Calculated properties

[B3LYP-D4/C-PCM with 12 explicit outer waters] aqueous [Ce(C2H3O2)(OH)(H2O)5]²⁺, dodecahedral, singlet, ligand bound by 2 carboxyl O; ligand, in any protonation state: acetate: mean bond length from Ce to the ligand's carboxyl O = 2.468 Å, mean bond length from Ce to hydroxide = 2.055 Å, mean bond length from Ce to water = 2.484 Å, number of hydrogen bonds donated to the outer waters = 10, number of hydrogen bonds accepted from the outer waters = 1